1. Cu3SiSe3 in R-3: r2SCANh εs 11.7
2. Ti2PoO6 in P-1: r2SCANh εs 47.9
3. beta-Al2TiO5 in Cmcm: r²SCAN εs 14.3
4. Mg4BeSi10O25 in Cmme: r²SCAN εs 4.4
5. LiGaAl3P3Se2 in Cmc21: r2SCANh εs 8.4
6. La2YTa3O12 in C2/c: r²SCAN εs 25.0
7. RbMg3AuTe4 in R-3m: HSEsol εs 7.9
8. HgGe2Si2O7 in P-1: HSE εs 5.9
9. CaMnSi2O6 in C2/c: r2SCAN+U, with HSE06's ε∞ εs 8.9
10. Na2CuTiO4 in P-1: r2SCAN+U, with HSE06's ε∞ εs 20.1
11. CaScAsF2 in P3m1: HSEsol εs 19.3
12. CsSn2I5 in C2/m: r2SCAN+rVV10 εs 47.4